1. rhombohedral Cr5Al2CN2 (R-3m, no. 166), spins alternating (11-20) planes: HSE06 (remark: doubtful: it includes the strain energy of another functional's geometry) energy referenced to the state obtained from a ferromagnetic (FM) initial guess -181.1 meV per Cr atom